Computed values

| formula | symmetry | system | functional | 2090 nm birefringence | shortest phase-matched second-harmonic wavelength [nm] |
|---|---|---|---|---|---|
| BiKTeS | R3m | wavelength: 2090 | crystal optics for second-harmonic generation (r2SCAN's bands, shifted to HSE06's gap) | 0.977 | 634 |
| NaGaTeSe | Cc | wavelength: 2090 | crystal optics for second-harmonic generation (r2SCAN+rVV10's bands, shifted to HSE06's gap) | 0.114 | 628 |